Calculations on the O–Zr complex (Oᵢ–Zr_{Hf}) in monoclinic hafnia [P2₁/c] (charge -1, spin 1/2, about C1 symmetry, nucleus: O with 3 Hf at 2.05 to 2.10 Å, 4.44 Å from the atom with the most spin) with r2SCAN on HSE06 geometries (remark: this charge is never the stable one; in a test radical the isotropic part was over 25% off the all-electron value) yield an isotropic ¹⁷O HFCC of -6.55 MHz and an axial component of the ¹⁷O hyperfine tensor, (A∥ − A_iso)/2 of -3.77 MHz.